rock-salt BaSe (space group Fm-3m), electrons; r²SCAN with spin–orbit coupling; thermopower at 600 K for a doping level of 1e+18 cm⁻³: -588 μV K⁻¹; thermopower at 600 K for a doping level of 1e+19 cm⁻³: -390 μV K⁻¹; thermopower at 600 K for a doping level of 1e+20 cm⁻³: -201 μV K⁻¹; thermopower at 600 K for a doping level of 1e+21 cm⁻³: -62 μV K⁻¹
barium thorium bromide (BaThBr6) (space group Pmma), electrons in the conduction band; HSE06 with spin–orbit coupling; thermopower at 600 K for a doping level of 1e+18 cm⁻³: -668 μV K⁻¹; thermopower at 600 K for a doping level of 1e+19 cm⁻³: -470 μV K⁻¹; thermopower at 600 K for a doping level of 1e+20 cm⁻³: -274 μV K⁻¹; thermopower at 600 K for a doping level of 1e+21 cm⁻³: -97 μV K⁻¹
ordered Sr0.2Ca0.8Se (space group C2/m), electrons in the conduction band; HSE06 with spin–orbit coupling; thermopower at 600 K for a doping level of 1e+18 cm⁻³: -578 μV K⁻¹; thermopower at 600 K for a doping level of 1e+19 cm⁻³: -380 μV K⁻¹; thermopower at 600 K for a doping level of 1e+20 cm⁻³: -192 μV K⁻¹; thermopower at 600 K for a doping level of 1e+21 cm⁻³: -55 μV K⁻¹
ZnGe(PO4)2 (space group C2/m), electrons in the conduction band; HSE06 with spin–orbit coupling; thermopower at 600 K for a doping level of 1e+18 cm⁻³: -478 μV K⁻¹; thermopower at 600 K for a doping level of 1e+19 cm⁻³: -284 μV K⁻¹; thermopower at 600 K for a doping level of 1e+20 cm⁻³: -114 μV K⁻¹
ordered Cd0.5Zn0.5Te0.5Se0.5 (space group Cc), electrons in the conduction band; HSE06 with spin–orbit coupling; thermopower at 600 K for a doping level of 1e+18 cm⁻³: -309 μV K⁻¹; thermopower at 600 K for a doping level of 1e+19 cm⁻³: -135 μV K⁻¹
calcium indium aluminum sulfide (Ca2InAlS5) (space group Cmc21), electrons in the conduction band; HSE06 with spin–orbit coupling; thermopower at 600 K for a doping level of 1e+18 cm⁻³: -644 μV K⁻¹; thermopower at 600 K for a doping level of 1e+19 cm⁻³: -446 μV K⁻¹; thermopower at 600 K for a doping level of 1e+20 cm⁻³: -250 μV K⁻¹; thermopower at 600 K for a doping level of 1e+21 cm⁻³: -83 μV K⁻¹
La2O2(SO4) (space group C2/c), holes; HSE06 with spin–orbit coupling; thermopower at 600 K for a doping level of 1e+18 cm⁻³: 818 μV K⁻¹; thermopower at 600 K for a doping level of 1e+19 cm⁻³: 620 μV K⁻¹; thermopower at 600 K for a doping level of 1e+20 cm⁻³: 421 μV K⁻¹; thermopower at 600 K for a doping level of 1e+21 cm⁻³: 221 μV K⁻¹
neodymium copper oxide (Nd4Cu2O7) (space group C2/m), hole-type charge carriers; r²SCAN with spin–orbit coupling; thermopower at 600 K for a doping level of 1e+18 cm⁻³: 744 μV K⁻¹; thermopower at 600 K for a doping level of 1e+19 cm⁻³: 546 μV K⁻¹; thermopower at 600 K for a doping level of 1e+20 cm⁻³: 347 μV K⁻¹; thermopower at 600 K for a doping level of 1e+21 cm⁻³: 151 μV K⁻¹
yttrium magnesium fluoride (Y2MgF8) (space group C2/m), hole-type charge carriers; r²SCAN with spin–orbit coupling (remark: The holes are so heavy that they may hop rather than move in bands, which the calculation assumes); thermopower at 600 K for a doping level of 1e+18 cm⁻³: 847 μV K⁻¹; thermopower at 600 K for a doping level of 1e+19 cm⁻³: 649 μV K⁻¹; thermopower at 600 K for a doping level of 1e+20 cm⁻³: 450 μV K⁻¹; thermopower at 600 K for a doping level of 1e+21 cm⁻³: 250 μV K⁻¹
rubidium lanthanum fluoride (RbLaF4) (space group Pnma), electrons in the conduction band; r²SCAN with spin–orbit coupling (remark: The electrons are so heavy that they may hop rather than move in bands, which the calculation assumes); thermopower at 600 K for a doping level of 1e+18 cm⁻³: -908 μV K⁻¹; thermopower at 600 K for a doping level of 1e+19 cm⁻³: -709 μV K⁻¹; thermopower at 600 K for a doping level of 1e+20 cm⁻³: -511 μV K⁻¹; thermopower at 600 K for a doping level of 1e+21 cm⁻³: -312 μV K⁻¹
calcium hydroxide-II, hole-type charge carriers; r²SCAN with spin–orbit coupling; thermopower at 600 K for a doping level of 1e+18 cm⁻³: 803 μV K⁻¹; thermopower at 600 K for a doping level of 1e+19 cm⁻³: 605 μV K⁻¹; thermopower at 600 K for a doping level of 1e+20 cm⁻³: 407 μV K⁻¹; thermopower at 600 K for a doping level of 1e+21 cm⁻³: 211 μV K⁻¹
SrLaAgTe2S (space group Cmcm), electrons in the conduction band; HSE06 with spin–orbit coupling; thermopower at 600 K for a doping level of 1e+18 cm⁻³: -517 μV K⁻¹; thermopower at 600 K for a doping level of 1e+19 cm⁻³: -321 μV K⁻¹; thermopower at 600 K for a doping level of 1e+20 cm⁻³: -145 μV K⁻¹; thermopower at 600 K for a doping level of 1e+21 cm⁻³: -48 μV K⁻¹
strontium vanadium fluoride (SrV2F12) (space group P-4m2), electrons in the conduction band; HSE06 with spin–orbit coupling (remark: The electrons are so heavy that they may hop rather than move in bands, which the calculation assumes); thermopower at 600 K for a doping level of 1e+18 cm⁻³: -820 μV K⁻¹; thermopower at 600 K for a doping level of 1e+19 cm⁻³: -622 μV K⁻¹; thermopower at 600 K for a doping level of 1e+20 cm⁻³: -424 μV K⁻¹; thermopower at 600 K for a doping level of 1e+21 cm⁻³: -229 μV K⁻¹
Cs2GeSe4 (space group C2/m), hole-type charge carriers; r²SCAN with spin–orbit coupling; thermopower at 600 K for a doping level of 1e+18 cm⁻³: 632 μV K⁻¹; thermopower at 600 K for a doping level of 1e+19 cm⁻³: 434 μV K⁻¹; thermopower at 600 K for a doping level of 1e+20 cm⁻³: 238 μV K⁻¹; thermopower at 600 K for a doping level of 1e+21 cm⁻³: 54 μV K⁻¹
NiSiTe (space group Pca21), electrons in the conduction band; r²SCAN with spin–orbit coupling (remark: The undoped crystal's own electrons and holes change the coefficient by 10 μV/K or more up to 10²⁰ per cm³ at 300 K, up to 10²¹ at 600 K and up to 10²¹ at 900 K, and the second set's often at heavier doping and lower temperature too. Those values, of which some even have their sign reversed, hang on the overlap, and on giving electrons and holes the same relaxation time. r2SCAN can close a real gap. HSE06 gives these bands no gap); thermopower at 600 K for a doping level of 1e+18 cm⁻³: 65 μV K⁻¹; thermopower at 600 K for a doping level of 1e+19 cm⁻³: 64 μV K⁻¹; thermopower at 600 K for a doping level of 1e+20 cm⁻³: 58 μV K⁻¹; thermopower at 600 K for a doping level of 1e+21 cm⁻³: -39 μV K⁻¹
double perovskite Ba2ScNbO6 (space group Fm-3m), electrons in the conduction band; r²SCAN with spin–orbit coupling; thermopower at 600 K for a doping level of 1e+18 cm⁻³: -724 μV K⁻¹; thermopower at 600 K for a doping level of 1e+19 cm⁻³: -526 μV K⁻¹; thermopower at 600 K for a doping level of 1e+20 cm⁻³: -329 μV K⁻¹; thermopower at 600 K for a doping level of 1e+21 cm⁻³: -144 μV K⁻¹
Bi2TeO6 (space group Cmce), holes; r²SCAN with spin–orbit coupling; thermopower at 600 K for a doping level of 1e+18 cm⁻³: 771 μV K⁻¹; thermopower at 600 K for a doping level of 1e+19 cm⁻³: 572 μV K⁻¹; thermopower at 600 K for a doping level of 1e+20 cm⁻³: 374 μV K⁻¹; thermopower at 600 K for a doping level of 1e+21 cm⁻³: 178 μV K⁻¹
Dy2O2Te (space group I4/mmm), electrons; HSE; thermopower at 600 K for a doping level of 1e+18 cm⁻³: -675 μV K⁻¹; thermopower at 600 K for a doping level of 1e+19 cm⁻³: -477 μV K⁻¹; thermopower at 600 K for a doping level of 1e+20 cm⁻³: -278 μV K⁻¹; thermopower at 600 K for a doping level of 1e+21 cm⁻³: -85 μV K⁻¹
calcium copper zinc phosphide (Ca3Cu2Zn2P4) (space group P-3m1), hole-type charge carriers; r²SCAN with spin–orbit coupling (remark: The undoped crystal's own electrons and holes change the coefficient by 10 μV/K or more up to 10¹⁸ per cm³ at 300 K, up to 10¹⁹ at 600 K and up to 10²⁰ at 900 K, and the second set's often at heavier doping and lower temperature too. Those values hang on the gap, and on giving electrons and holes the same relaxation time. r2SCAN usually makes a gap too narrow. HSE06 gives these bands a gap of 0.64 eV); thermopower at 600 K for a doping level of 1e+18 cm⁻³: 99 μV K⁻¹; thermopower at 600 K for a doping level of 1e+19 cm⁻³: 154 μV K⁻¹; thermopower at 600 K for a doping level of 1e+20 cm⁻³: 124 μV K⁻¹
ilmenite-type MgSnO3 (space group R-3), electrons; HSE06 with spin–orbit coupling; thermopower at 600 K for a doping level of 1e+18 cm⁻³: -436 μV K⁻¹; thermopower at 600 K for a doping level of 1e+19 cm⁻³: -243 μV K⁻¹; thermopower at 600 K for a doping level of 1e+20 cm⁻³: -88 μV K⁻¹
Ba2ScO3F (space group I4mm), electrons in the conduction band; r²SCAN with spin–orbit coupling; thermopower at 600 K for a doping level of 1e+18 cm⁻³: -510 μV K⁻¹; thermopower at 600 K for a doping level of 1e+19 cm⁻³: -314 μV K⁻¹; thermopower at 600 K for a doping level of 1e+20 cm⁻³: -136 μV K⁻¹; thermopower at 600 K for a doping level of 1e+21 cm⁻³: -50 μV K⁻¹
ordered Mg0.5Cd0.5GeAs2 (space group I-4), electrons in the conduction band; HSE06 with spin–orbit coupling; thermopower at 600 K for a doping level of 1e+18 cm⁻³: -271 μV K⁻¹; thermopower at 600 K for a doping level of 1e+19 cm⁻³: -114 μV K⁻¹; thermopower at 600 K for a doping level of 1e+20 cm⁻³: -102 μV K⁻¹
Ca3AsN (space group Pnma), hole-type charge carriers; HSE06 with spin–orbit coupling; thermopower at 600 K for a doping level of 1e+18 cm⁻³: 542 μV K⁻¹; thermopower at 600 K for a doping level of 1e+19 cm⁻³: 348 μV K⁻¹; thermopower at 600 K for a doping level of 1e+20 cm⁻³: 177 μV K⁻¹; thermopower at 600 K for a doping level of 1e+21 cm⁻³: 65 μV K⁻¹
In2S5 (space group Cc), electrons; HSE06 with spin–orbit coupling; thermopower at 600 K for a doping level of 1e+18 cm⁻³: -444 μV K⁻¹; thermopower at 600 K for a doping level of 1e+19 cm⁻³: -252 μV K⁻¹; thermopower at 600 K for a doping level of 1e+20 cm⁻³: -94 μV K⁻¹
magnesium metasilicate post-perovskite (space group Cmcm), electrons in the conduction band; HSE06 with spin–orbit coupling; thermopower at 600 K for a doping level of 1e+18 cm⁻³: -463 μV K⁻¹; thermopower at 600 K for a doping level of 1e+19 cm⁻³: -269 μV K⁻¹; thermopower at 600 K for a doping level of 1e+20 cm⁻³: -103 μV K⁻¹
orthorhombic calcium hafnate, electrons in the conduction band; r²SCAN with spin–orbit coupling; thermopower at 600 K for a doping level of 1e+18 cm⁻³: -631 μV K⁻¹; thermopower at 600 K for a doping level of 1e+19 cm⁻³: -434 μV K⁻¹; thermopower at 600 K for a doping level of 1e+20 cm⁻³: -251 μV K⁻¹; thermopower at 600 K for a doping level of 1e+21 cm⁻³: -116 μV K⁻¹
barium chromium nitride (Ba3CrN3) (space group P63/m), hole-type charge carriers; r²SCAN with spin–orbit coupling (remark: The undoped crystal's own electrons and holes change the coefficient by 10 μV/K or more up to 10²⁰ per cm³ at 300 K, up to 10²¹ at 600 K and up to 10²¹ at 900 K, and the second set's often at heavier doping and lower temperature too. Those values, of which some even have their sign reversed, hang on the overlap, and on giving electrons and holes the same relaxation time. r2SCAN can close a real gap. HSE06 gives these bands no gap); thermopower at 600 K for a doping level of 1e+18 cm⁻³: -21 μV K⁻¹; thermopower at 600 K for a doping level of 1e+19 cm⁻³: -21 μV K⁻¹; thermopower at 600 K for a doping level of 1e+20 cm⁻³: -21 μV K⁻¹; thermopower at 600 K for a doping level of 1e+21 cm⁻³: -27 μV K⁻¹
Li4Ca(BO3)2 (space group Pnnm), electrons in the conduction band; HSE06 with spin–orbit coupling; thermopower at 600 K for a doping level of 1e+18 cm⁻³: -528 μV K⁻¹; thermopower at 600 K for a doping level of 1e+19 cm⁻³: -332 μV K⁻¹; thermopower at 600 K for a doping level of 1e+20 cm⁻³: -151 μV K⁻¹; thermopower at 600 K for a doping level of 1e+21 cm⁻³: -38 μV K⁻¹
Sb2O2(SO4) (space group P21212), hole-type charge carriers; r²SCAN with spin–orbit coupling; thermopower at 600 K for a doping level of 1e+18 cm⁻³: 763 μV K⁻¹; thermopower at 600 K for a doping level of 1e+19 cm⁻³: 564 μV K⁻¹; thermopower at 600 K for a doping level of 1e+20 cm⁻³: 366 μV K⁻¹; thermopower at 600 K for a doping level of 1e+21 cm⁻³: 168 μV K⁻¹
copper scandium telluride (CuScTe2) (space group R3m), hole-type charge carriers; r²SCAN with spin–orbit coupling (remark: The undoped crystal's own electrons and holes change the coefficient by 10 μV/K or more up to 10¹⁹ per cm³ at 300 K, up to 10²⁰ at 600 K and up to 10²⁰ at 900 K, and the second set's often at heavier doping and lower temperature too. Those values, of which some even have their sign reversed, hang on the overlap, and on giving electrons and holes the same relaxation time. r2SCAN can close a real gap. HSE06 gives these bands a gap of 0.40 eV); thermopower at 600 K for a doping level of 1e+18 cm⁻³: -7 μV K⁻¹; thermopower at 600 K for a doping level of 1e+19 cm⁻³: 6 μV K⁻¹; thermopower at 600 K for a doping level of 1e+20 cm⁻³: 81 μV K⁻¹
barium bismuth aluminum sulfide (BaBiAlS4) (space group P21/m), electrons in the conduction band; r²SCAN with spin–orbit coupling; thermopower at 600 K for a doping level of 1e+18 cm⁻³: -741 μV K⁻¹; thermopower at 600 K for a doping level of 1e+19 cm⁻³: -542 μV K⁻¹; thermopower at 600 K for a doping level of 1e+20 cm⁻³: -344 μV K⁻¹; thermopower at 600 K for a doping level of 1e+21 cm⁻³: -147 μV K⁻¹
Ca2Ga2Se2S3 (space group P-3m1), hole-type charge carriers; r²SCAN with spin–orbit coupling; thermopower at 600 K for a doping level of 1e+18 cm⁻³: 633 μV K⁻¹; thermopower at 600 K for a doping level of 1e+19 cm⁻³: 435 μV K⁻¹; thermopower at 600 K for a doping level of 1e+20 cm⁻³: 244 μV K⁻¹; thermopower at 600 K for a doping level of 1e+21 cm⁻³: 71 μV K⁻¹